Simulation summary

Within rVV10, Sc2Ge2SeS4 [No. 156] is found to have a volume of 21.9 Å³/atom.
Within r²SCAN, the Pb4C3Ge(11-20) surface [No. 156] (9.8 Å film) is found to have an ionization energy of 4.24 eV.
Within GGA-PBEsol, the neutral point defect V_Ga (site 1 of 2) in AlGaN2 [No. 156] (32-atom cell) is found to have a mean outward shift of the defect site's first shell of neighbours of 0.183 Å and a largest shift of a host atom of 0.237 Å.
The point defect Al_Ge (site 2 of 2) in HfZrGe2O8 [No. 82] (1 in 4) was studied in GGA-PBE, where its net spin moment of the cell equals 1 μB and its largest spin moment on one atom equals 0.110 μB.
Within GGA-PBEsol, LuOs2Si2 [No. 139] is found to have a calculated band gap of 0.00 eV.
Within GGA-PBE, the CuBi(11-20) surface [No. 194] (8.7 Å film) is found to have a density of states within about 0.2 eV of the Fermi level of 0.344 states/eV per atom.
Within GGA-PBEsol, MgGeN2 [R3m] is found to have a lowest optical phonon at the zone centre (negative if imaginary) of 150.8 cm⁻¹.
Within GGA-PBEsol, Mg4CdO5 [No. 71] is found to have a lattice constant a of 3.040 Å, a lattice constant b of 4.359 Å, a lattice constant c of 15.39 Å, a density of 4.717 g/cm³, a mean distance to the nearest neighbour of 2.102 Å and a mean distance from Mg to its 6 nearest neighbours of 2.145 Å.
Within optB86b-vdW, TiZrSn2S8 [No. 12] is found to have a volume of 22.4 Å³/atom.
Within SevenNet-0 (machine-learned potential), ScBi3O4Se2 [No. 38] is found to have a highest zone-centre vibration of the computed cell of 533.7 cm⁻¹.
Within GGA-PBEsol, the point defect Hf_Ta in D022 tantalum trialuminide (1 in 9) is found to have a density of states within about 0.4 eV of the Fermi level of 0.210 states/eV per atom.
The (010) surface of Sr3Ca2O5 [C2/m] (7.0 Å film) was studied in GGA-PBE (remark: doubtful: it includes the strain energy of another functional's geometry), where its surface energy equals 1.34 J/m2.
the TiNbRu2(1 1 0) surface [No. 123] (4.3 Å film) was studied in GGA-PBEsol, where its density of states within about 0.2 eV of the Fermi level equals 0.851 states/eV per atom.
IrMoO5 [Pm] was studied in revPBE, where its density of states within about 0.4 eV of the Fermi level equals 0.309 states/eV per atom.
Within GGA-PBEsol, the point defect F_C in hexagonal tungsten carbide (under -1.5% of biaxial strain in the (0001) plane, 1 in 18) is found to have a lattice constant a of 2.858 Å, a lattice constant c of 2.865 Å, a mean distance from the doped site to its 6 nearest neighbours of 2.259 Å and a change in volume per atom of 0.631 %.
Within GGA-PBEsol, SrCaMg4 [P63mc] (remark: doubtful) is found to have a density of states within about 0.4 eV of the Fermi level of 0.749 states/eV per atom.
The neutral point defect V_Ir in IrPt [No. 166] (32-atom cell, Pt-rich) was studied in optB88-vdW (remark: doubtful: it includes the strain energy of another functional's geometry), where its formation energy equals 1.12 eV.
Within revPBE, Pb substituting for Ag in Ta2AgAl5 [P4/mmm] (1 in 4) (remark: doubtful: it includes the strain energy of another functional's geometry) is found to have a substitution energy of 0.09 eV.
Bi substituting for Sb in AuSb2 [Pa-3] (12.5% Bi) was studied in BLYP, where its density of states within about 0.4 eV of the Fermi level equals 0.433 states/eV per atom.
wurtzite zinc sulfide [No. 186] was studied in GGA-PBEsol, where its formation energy equals -0.81 eV/atom. As measured, ZnS (phase not stated) has a formation enthalpy of -206 kJ/mol (298 K).
cobalt aluminide (CoAl) [No. 166] was studied in GGA-PBE, where its net magnetic moment equals 0.32 μB/atom.
Within WC, the point defect Zr_Sc (site 1 of 2) in Na2LiSc3S6 [No. 10] (1 in 6) (remark: doubtful) is found to have a net spin moment of the cell of 0.003 μB and a largest spin moment on one atom of 0.001 μB.
Within AM05, the neutral point defect V_Al (next to 10 Al and 2 Ni) in nickel trialuminide (NiAl3) [No. 65] (32-atom cell) is found to have a density of states within about 0.4 eV of the Fermi level of 0.433 states/eV per atom.
The neutral point defect V_C (site 1 of 5) in silicon carbide (SiC) [No. 156] (40-atom cell, Si-rich) was studied in PET-OMat-S (machine-learned potential), where its formation energy equals 3.05 eV.
The (001) surface of epsilon-Ti2N [P42/mnm] (7.5 Å film) was studied in GGA-PBE, where its density of states within about 0.2 eV of the Fermi level equals 0.947 states/eV per atom.
A 2D sheet of Ga2SeS [No. 156] (2 layers) was studied in PBE+D3(BJ), where its electron affinity equals 3.78 eV.
Within DFT-LDA, a (0 0 1) slab of lithium hexafluoroplatinate(IV) (Li2PtF6) [No. 136] (4.6 Å film) is found to have an electron affinity of 4.37 eV.
Within PET-OMAD-S (machine-learned potential), the GeSi3(1 0 0) surface [No. 10] (19.2 Å film, hydrogen-capped) is found to have a surface energy relative to the bulk and H2 molecules of 0.183 J/m².
Within HSE06@PBE, In2Al2P3As [No. 6] is found to have a calculated widest gap near the Fermi level of 1.742 eV and a calculated gap between filled and empty levels of 1.742 eV.
the WTiO4(1 0 0) surface [No. 119] (5.9 Å film) was studied in GGA-PBE, where its density of states within about 0.2 eV of the Fermi level equals 0.553 states/eV per atom.
Within HSE, the (010) surface of Ga2AlNAs2 [Imm2] (3.8 Å film) is found to have an electron affinity of 3.45 eV.
Br substituting for Se in OsSe2 [Pa-3] (1 in 16) was studied in r²SCAN (remark: doubtful: it includes the strain energy of another functional's geometry), where its substitution energy equals 1.27 eV.